a free-standing (110) film of 6 cation layers cut from tetragonal (P42/nmc) HfO2, indexed on a 3.6 × 3.6 × 5.2 Å cell, with 1 × (O replaced by 2 Cl) on each face per 26 Å² cell; PBEsol on r2SCAN+rVV10 geometries (remark: not checked against measurements; the film left that phase as it relaxed, and what it became depends on the search; the bare film was held to its symmetry); ΔE per O → 2 Cl exchange vs. the bare slab (HCl in, H$_{2}$O out, negative if favorable): -2.051 eV
polar o-phase (Pca21) Hf$_{0.5}$Zr$_{0.5}$O$_{2}$ (011) film with 12 layers of metal ions and vacuum on both sides, polar axis: c, ordering: alternate Hf/Zr planes, supercell: 1×2, O²⁻ transferred from negative to positive face: 1 per 75 Å²; one-shot HSE06 on r2SCAN+rVV10 orbitals and geometries (remark: not checked against measurements; rough, as the bare film leaves this phase); ΔE per added surface charge pair vs. the bare slab (ΔE < 0 is favorable): 1.826 eV
polar o-phase (Pca21) ZrO$_{2}$ (001) film with 6 layers of metal ions and vacuum on both sides, polar axis c, with 1 × (O added as a peroxide) on each face per 27 Å² cell, faces named by its polarization as cut; HSE06 on r2SCAN+rVV10 geometries (remark: not checked against measurements; the film left that phase as it relaxed, and what it became depends on the search; rough, as the bare film leaves this phase); surface peroxide formation energy E$_{f}$ per extra O atom (bare slab reference, O$_{2}$ reservoir, negative if favorable): 0.064 eV